Computed values

crystal; space group; case; method; typical Pt–Pt nearest-neighbor distance [Å]; typical dNN(Pt→W) [Å]; typical W–W nearest-neighbor distance [Å]
W; Im-3m; randomly placed Pt atoms on W sites, 3.0 per 100 lattice sites; PBEsol; 5.31; 2.73; 2.70